Compound; Space group; System; Theory; Remark; Result
Sr2PdNiAs4; Pm; Cd substituting for Pd, 1 in 4; r²SCAN; doubtful: the average over energy may be far from the value at the Fermi level itself, and can even change the other way; density of states within about 0.4 eV of the Fermi energy 0.398 states/eV per atom
Ni-Pd-Au-Al compound NiPd3Au3Al; C2/c, monoclinic; -; PET-OMat-S (machine-learned potential); -; "G_VRH 36.79 GPa; polycrystalline Young's modulus (Hill) 102.2 GPa; frequency of the highest optical mode at Γ in the computed cell 258.4 cm⁻¹; alloy formation enthalpy from the I4/mmm parent compounds Pd4Au3Al and Ni4Au3Al 21.70 meV per atom; ν (Hill average) 0.388; polycrystalline longitudinal elastic wave velocity v_l 3.893 km s⁻¹"
HfZr2TiSi8; Amm2; W substituting for Zr, 1 in 8; HSEsol; doubtful: the cell isn't fully relaxed; density of states within about 0.4 eV of the Fermi energy 0.251 states/eV per atom
fluorite-type PtAl2; -; Au_{Al}, 1 in every 16 substituted; HSE; -; density of states within about 0.4 eV of the Fermi energy 0.337 states/eV per atom
La-Ni-Bi compound LaNiBi; P6_3/mmc, hexagonal; P_{Bi}, 1 in every 12 substituted; HSEsol; -; density of states within about 0.4 eV of the Fermi energy 0.330 states/eV per atom
hafnium cobalt silicide (HfCo6Si6); P6/mmm, hexagonal; Fe_{Co}, dopant: Fe, 5.56%; GGA-PBEsol; doubtful: the cells may differ in a second way, such as a distortion that only some of them made, so their differences needn't come from the stated change; density of states within about 0.4 eV of the Fermi energy 0.555 states/eV per atom
Mg-La-Sn compound MgLaSn; I4/mmm, tetragonal; neutral O_{i}, periodic cell with 30 atoms; LDA; doubtful: the average over energy may be far from the value at the Fermi level itself, and can even change the other way; density of states within about 0.4 eV of the Fermi energy 0.474 states/eV per atom
Sr5SSe4; I4/mmm, tetragonal; neutral V_{Sr} (next to 4 S and 2 Se), periodic cell with 30 atoms; r2SCAN+rVV10; doubtful: the moment doesn't fit the electron count, so bands are partly filled on this k-mesh; "computed max. energy gap near E_F 2.380 eV; computed electronic gap between occupied and empty levels 0.000 eV"